{"compound": "the gas-phase abstraction Hf(CH3O)4 + Cl → Hf(CH3O)3(HCHO) + HCl", "method": "ωB97X-D3(BJ)", "Hirshfeld charge on the Hf in the first product [e]": 0.89, "Cl-H distance (new bond in the second product) [Å]": 1.28, "Cl-H Mayer bond order (new bond in the second product)": 0.99, "Hirshfeld charge on the Cl in the second product [e]": -0.13}
{"compound": "the gas-phase abstraction HfF4 + GeH3 → HfF3 + GeH3F", "method": "ωB97X-D3(BJ)", "Hirshfeld charge on the Hf in the first product [e]": 0.85, "Ge-F distance (new bond in the second product) [Å]": 1.75, "Ge-F Mayer bond order (new bond in the second product)": 0.92, "Hirshfeld charge on the Ge in the second product [e]": 0.41}